Computed values

[PBEsol] Ni2Al5 (I4/mmm), ε = +2.4% along [110], all other strain components zero: mean distance to the nearest neighbour = 2.574 Å, shortest distance from Al to its first shell of neighbours = 2.452 Å, longest distance from Al to its first shell of neighbours = 2.935 Å
[PBEsol] CuIn (R-3m), cell parameters taken from AuIn: mean distance to the nearest neighbour = 2.827 Å, mean distance from the Cu site to its 6 nearest neighbours = 2.827 Å